crystal, symmetry, theory, formation energy [eV/atom]
RaYb2Mn2O7, I4/mmm, r2SCAN+U, -2.77
K2BaSrBr6, "P2_1/c, No. 14", r2SCAN+rVV10, -2.24
EuMgGe, "Pnma, No. 62", DFT-r2SCAN, -0.66
Y2Pt5Zn5, "Pmmm, No. 47", DFT-r2SCAN, -0.83
Mg2TiRh3, Cmmm, DFT-r2SCAN, -0.76
KSn3Cl7, "C2/m, No. 12", r2SCAN+rVV10, -1.35
SrCa2PuO6, "R3, No. 146", DFT-r2SCAN, -3.06
RaPb4Se5, "Immm, No. 71", r2SCAN+rVV10, -0.96
MnAmO3, "Pnma, No. 62", r2SCAN+U, -2.71
Y2Ni15Ru2, R-3m, DFT-r2SCAN, -0.15
BaSrZn2Ga2, P-3m1, DFT-r2SCAN, -0.39
Zr3Ti2Al3, "P6_3/mcm, No. 193", DFT-r2SCAN, -0.41